Simulation summary

Within r2SCAN, trigonal calcium metatantalate (P-31m, No. 162) is found to have an energy of formation of -3.25 eV per atom.

Within r2SCAN, Cu2Mo4O13 (P-1) is found to have an energy of formation of -1.81 eV per atom.

monoclinic magnesium metavanadate (C2/c, No. 15) was studied in r2SCAN, where its energy of formation equals -2.68 eV per atom. In experiments on MgV2O6 (C2/m), the formation enthalpy is -2202 kJ/mol (298 K).

YHf2O5Cl (P21/c) was studied in r2SCAN+rVV10, where its energy of formation equals -3.72 eV per atom.

K2NiS2 (Immm) was studied in r2SCAN, where its energy of formation equals -1.03 eV per atom.

trigonal InSnAsO6 (P-31c, No. 163) was studied in r2SCAN+rVV10, where its energy of formation equals -1.71 eV per atom.

Within HSE06, tetragonal ordered In0.2Al0.8N (I-4, No. 82) is found to have an energy of formation of -1.15 eV per atom.

Li3Cu(SO4)2·2H2O (P1) was studied in r2SCAN, where its energy of formation equals -1.54 eV per atom.

Within HSE06, triclinic Lu4Sn3O12 (P-1, No. 2) is found to have an energy of formation of -2.74 eV per atom.

Within r2SCAN+rVV10, orthorhombic Na3HI2 (Immm, No. 71) (spin-restricted) is found to have an energy of formation of -1.03 eV per atom.

hexagonal Zn2ScAlO5 (P63/mmc, No. 194) was studied in r2SCAN, where its energy of formation equals -2.70 eV per atom.

rhombohedral GaRhSe3 (R3m, No. 160) was studied in r2SCAN+rVV10, where its energy of formation equals -0.59 eV per atom.

Within r2SCAN, tetragonal Cu4ZnS3 (I-4m2, No. 119) is found to have an energy of formation of -0.31 eV per atom.

Within r2SCAN, rhombohedral potassium tetrasilicate (R3m, No. 160) is found to have an energy of formation of -2.80 eV per atom. As measured, K2Si4O9 (β) has a formation enthalpy of -4330.4 kJ/mol (298 K).

L12 MnNi3 was studied in r2SCAN, where its energy of formation equals -0.20 eV per atom.

rhombohedral MgTi3C2N2 (R-3m, No. 166) was studied in r2SCAN, where its energy of formation equals -1.26 eV per atom.

Within r2SCAN, Ba2Sr4Hf3O10S2 (I4/mmm) is found to have an energy of formation of -3.35 eV per atom.

Ba2MgF6 (I4/mmm) was studied in r2SCAN, where its energy of formation equals -4.07 eV per atom.

Within r2SCAN, orthorhombic Ti2HgN (Cmcm, No. 63) is found to have an energy of formation of -1.10 eV per atom.

Within r2SCAN+U, monoclinic CaFe5O9 (P21/c, No. 14) is found to have an energy of formation of -1.82 eV per atom.

Within r2SCAN+rVV10, cubic tellurium trioxide (Fd-3m, No. 227) is found to have an energy of formation of -0.98 eV per atom. As measured, TeO3 (R-3c) has a formation enthalpy of -348 kJ/mol (298 K).

Within r2SCAN, Mg2Cd14TeS15 (P4/mmm) is found to have an energy of formation of -0.80 eV per atom.

Within PBEsol, monoclinic Co16Al14SiB (Cm, No. 8) is found to have an energy of formation of -0.57 eV per atom.

GeSi2O6 (Pbcn) was studied in r2SCAN, where its energy of formation equals -2.52 eV per atom.

monoclinic radium nitrate (P21/m, No. 11) was studied in r2SCAN+rVV10, where its energy of formation equals -1.18 eV per atom.

Al8Sb2Te9 (P21) was studied in r2SCAN, where its energy of formation equals -0.46 eV per atom.

Sr29Sm2O32 (I4/mmm) was studied in r2SCAN, where its energy of formation equals -3.02 eV per atom.

monoclinic PbGe2O5 (P21/c, No. 14) was studied in HSE06, where its energy of formation equals -1.55 eV per atom.

Sr3YAlNb4SiO14 (P21) was studied in r2SCAN, where its energy of formation equals -3.09 eV per atom.

Within r2SCAN, tetragonal CaNiBN (P4/nmm, No. 129) is found to have an energy of formation of -0.98 eV per atom.

Within r2SCAN, PmAlO3 (I4/mcm) is found to have an energy of formation of -3.61 eV per atom.

orthorhombic CrTi2O6 (Cmmm, No. 65) was studied in r2SCAN, where its energy of formation equals -2.91 eV per atom.